{"compound": "rhombohedral aluminum trifluoride", "system": "Ce-on-Al substitution (Ce_Al)", "method": "DFT (r2SCAN)", "remark": "this charge state isn't settled", "d_min(Ce–F), q = +1 [angstrom]": 2.12, "displacement of Ce from the lattice site in charge state +1 [angstrom]": 0.00, "d_min(Ce–F), q = 0 [angstrom]": 2.22, "displacement of Ce from the lattice site in charge state 0 [angstrom]": 0.00}